DFT results

Calculations on a Zr_Ca center in Ca₄AlSn₃ (C2/c) (1 in 16) with PET-OMAD-S (machine-learned potential) yield an energy of substitution of 1.02 eV.